{"formula": "dehydrated K-natrolite (K₂Al₂Si₃O₁₀)", "xc": "r²SCAN", "calculated density [g/cm^3]": 2.51}